{"formula": "intermetallic Hf2CoRh", "sg": "P4/mmm", "xc": "r2SCAN", "5d-projected local density of states at the Fermi level per eV per hafnium atom": 0.57, "3d-projected local density of states at the Fermi level per eV per cobalt atom": 0.21, "4d-projected local density of states at the Fermi level per eV per rhodium atom": 0.60}